Calculated properties

r2SCAN+U gives MnAs₂O₇ (P2₁, No. 4) an elastic stiffness constant C44 of 60.0 GPa, an elastic stiffness constant C55 of 27.7 GPa, an elastic stiffness constant C66 of 48.7 GPa, an elastic stiffness constant C15 of -13.1 GPa, an elastic stiffness constant C25 of -25.2 GPa and an elastic stiffness constant C35 of -14.6 GPa.

HSE06 predicts that radium nickel fluoride (RaNi₂F₆) (P3̄1m, No. 162) has a theoretical E_gap of 6.2 eV.

r2SCAN+rVV10 shifted to the HSE06 gap gives Ca₂GeSe₄ (Pnma, No. 62) a refractive index na at 589 nm of 2.39, a nb(589 nm) of 2.36 and a c-axis refractive index at 589 nm of 2.48.

r²SCAN gives the Pr-Ir-Sn compound Pr₅Ir₄Sn₁₀ (P4/mbm, No. 127) an average Bader charge of Pr of 1.50 e, an average Bader charge of Ir of -1.48 e and an average Bader charge of Sn of -0.16 e.

r²SCAN gives the Hf-Cu-Sn compound Hf₅CuSn₃ (P6₃/mcm, No. 193) a reflection dip wavelength λ_dip of 650 nm and a reflectance at the dip minimum of 44 %.

r²SCAN gives the Lu-Ag-Sn compound LuAgSn (P6₃mc, No. 186) (remark: metallic, and in good metals electrons carry most of the heat) a Wiedemann–Franz electronic thermal conductivity at room temperature of 28 W m-1 K-1, a ratio of bulk to shear moduli (K/G) of 1.84, a longitudinal acoustic velocity of 3.79 km/s, a transverse speed of sound of 2.13 km/s, a mean sound speed of 2.37 km/s, a Debye temp. of 249 K and a theoretical minimum κL of 0.56 W m-1 K-1.

r²SCAN gives orthorhombic SrPbO₃ a modulus of elasticity in shear of 57.1 GPa, an elastic modulus (E) of 148 GPa, a Poisson ratio of 0.30, a mass density of 7.71 g/cm3, a bulk modulus of 124 GPa and an AU of 0.08. As measured, SrPbO3 (Pnma) has a density of 7.79 g/cm³ (orthorhombic distorted perovskite).

r²SCAN predicts that gadolinium aluminum germanide (Gd₂AlGe₆) (C2/m, No. 12) has an elastic stiffness constant C46 of 0.8 GPa.